DFT results

With PBEsol, we obtain for the (110) surface of RhNiAl2 in Fm-3m (12.4 Å film) a WF of 4.89 eV.